Simulation summary

Ge substituting for Ga near the a-Al2O3/a-InGa3Zn2O8 interface, 0.6 Å from interface 1 in a-InGa3Zn2O8, coordinated by 4 O by TASK (remark: one site in one model; a metastable level in HSE06; the glass itself may hold the carrier; the same calculation in HSE06 missed its lab check) -> E_t − E_v (0/-1), a-InGa3Zn2O8 2.19 eV
N-decorated O vacancy near the interface of amorphous HfO2 on amorphous InGa3Zn2O8, at a depth of 2.0 Å in amorphous HfO2 from interface 1 by TASK (remark: one site in one model; the defect moves or rebonds away from this site; includes a wider rearrangement of the stack; the same calculation in HSE06 missed its lab check) -> E_t − E_v (+5/+4), a-InGa3Zn2O8 1.27 eV